Calculated properties

Zr2GaC (R3m, No. 160); DFT (r2SCAN); bulk modulus B0 133 GPa
BaSr2MoN4 (Pmn2_1, No. 31); DFT (r2SCAN); electron effective mass m* 1.20 m0